DFT results

| Compound | System | Theory | Remark | Result |
|---|---|---|---|---|
| amorphous Al2O3 with 7.2 OH per nm² | reaction O-[C3H9Si]* + GaMe3 → O-GaMe2* + [C3H9Si]Me (GaMe3 = trimethylgallium) at a full inhibitor layer of (dimethylamino)trimethylsilane (bound by SiMe3(NMe2) + H* → SiC3H9* + C2H7N; 2.7 per nm²), 1.11 nm² cell | optB88-vdW//r2SCAN+rVV10 | not checked against measurements; one patch of a glass that a learned potential made; the slab has a lower form | transition-state energy relative to the separated reactants 1.21 eV; E$_a$ from the adsorbed state 1.97 eV; ΔE$_r$ for forming the adsorbed products from the non-interacting reactants -0.30 eV; E(separated products) − E(separated reactants) 0.44 eV |
| amorphous Si$_3$N$_4$ with 4.3×10¹⁴ cm⁻² NH$_2$ and 4.3×10¹⁴ cm⁻² NH | reaction [C6H5O]* + MoO2Cl2 → Cl* + [C6H5O]MoO2Cl at a full inhibitor layer of phenol (bound by phenol → C6H5O* + H*; 1.7 per nm²), less one molecule per cell,, 1.16 nm² cell | HSE06-D3(BJ)//r2SCAN+rVV10 | not checked against measurements; its edge-sharing tetrahedra may be unusually reactive; one patch of a glass that a learned potential made; the slab has a lower form | transition-state energy relative to the separated reactants 0.45 eV; E$_a$ from the adsorbed state 2.16 eV; ΔE$_r$ for forming the adsorbed products from the non-interacting reactants -0.70 eV; E(separated products) − E(separated reactants) 0.35 eV |
| dried amorphous SiO2, with strained, exposed Si and 1.4 free OH per nm² | reaction MoO2Cl2 → MoO2Cl2* (in which the surface's O-Si bond parts) at a full inhibitor layer of butanethiol (bound by BuSH → C4H9S* + H*; 0.7 per nm²), 1.45 nm² cell | rev-vdW-DF2//r2SCAN+rVV10 | not checked against measurements; an unconfirmed saddle; one patch of a glass that a learned potential made; the slab has a lower form | transition-state energy relative to the separated reactants -0.41 eV; E$_a$ from the adsorbed state 0.12 eV |
| amorphous HfO$_2$ with 6.7×10¹⁴ OH/cm² | reaction [C4H12NSi]* + Ru(tmm)(CO)3 → [C4H12NSi]Ru(tmm)(CO)2* + CO (Ru(tmm)(CO)3 = tricarbonyl(trimethylenemethane)ruthenium) at a full inhibitor layer of bis(dimethylamino)dimethylsilane (bound by SiMe2(NMe2)2 + H* → SiC4H12N* + C2H7N; 1.7 per nm²), less one molecule per cell,, 1.19 nm² cell | r2SCAN+rVV10 | not checked against measurements; an unconfirmed saddle; one patch of a glass that a learned potential made | transition-state energy relative to the separated reactants 1.61 eV; E$_a$ from the adsorbed state 2.53 eV |
| bare Ru(0001) | reaction Ru(tmm)(CO)3 → Ru(tmm)(CO)3* (between the inhibitors; Ru(tmm)(CO)3 = tricarbonyl(trimethylenemethane)ruthenium) at a full inhibitor layer of benzaldehyde (bound by benzaldehyde → C7H5O* + ½ H2; 2.5 per nm²), less one molecule per cell,, 1.57 nm² cell | r2SCAN+rVV10 | not checked against measurements; the inhibitors move aside, over an unknown barrier; the top may be a constrained point on the way into the layer | transition-state energy relative to the separated reactants -0.43 eV; E$_a$ from the adsorbed state 0.38 eV |
| W(110) (clean surface) | reaction MoCl5 → MoCl4* + Cl* at a full inhibitor layer of HCOOH (bound by HCOOH → CHO2* + ½ H2; 7.4 per nm²), 1.48 nm² cell | r2SCAN+rVV10 | not checked against measurements; from a constrained structure, not a true saddle; the inhibitors move aside, over an unknown barrier; the top may be a constrained point on the way into the layer | transition-state energy relative to the separated reactants -0.88 eV; inhibitor-induced shift in transition-state energy (inhibited minus uninhibited surface, each at its best site) 5.88 eV |
| bare TiN(100) | reaction [C4H9S]* + Mo(cht)(CO)3 → [C4H9S]Mo(cht)(CO)2* + CO (Mo(cht)(CO)3 = tricarbonyl(cycloheptatriene)molybdenum) at a full inhibitor layer of butanethiol (bound by BuSH → C4H9S* + ½ H2; 5.6 per nm²), 1.78 nm² cell | rev-vdW-DF2//r2SCAN+rVV10 | not checked against measurements; from a constrained structure, not a true saddle; the reference layer relaxed to a lower form | transition-state energy relative to the separated reactants 5.27 eV |
| Cu(111) (clean surface) | reaction Hf(NMe2)4 → C8H23HfN4* + H* (by C-H scission; Hf(NMe2)4 = tetrakis(dimethylamido)hafnium) at a full inhibitor layer of butylphosphonic acid (bound by BuPO3H2 → PC4H10O3* + ½ H2; 5.4 per nm²), 1.48 nm² cell | r2SCAN+rVV10 | not checked against measurements; a surface atom is drawn up, over an unknown barrier; from a constrained structure, not a true saddle | transition-state energy relative to the separated reactants 3.43 eV; E$_a$ from the adsorbed state 3.97 eV |
| bare Mo(110) | reaction [C5HF6O2]* + Mo(CO)6 → [C5HF6O2]Mo(CO)5* + CO at a full inhibitor layer of hexafluoroacetylacetone (enol) (bound by Hhfac → C5HO2F6* + ½ H2; 2.6 per nm²), 1.54 nm² cell | optB88-vdW//r2SCAN+rVV10 | not checked against measurements; a higher saddle may lie on the way; an unconfirmed saddle | transition-state energy relative to the separated reactants 2.82 eV; E$_a$ from the adsorbed state 3.37 eV |